Calculated properties

bare TiN(100), surface Ti atom (bonded to 5 N, and to O of the adsorbate; 0.1 Å above the adsorbate-free surface's top heavy atom) beside intact adsorbed NO, coverage 0.86 per nm² by PBEsol ΔSCF on r²SCAN+rVV10 geometries (remark: its lab check passed, but had no case like this; its calibration, in a metal, may not carry over) -> EB(Ti 2p3/2) (EF = 0, calibrated to one experimental line) 455.18 eV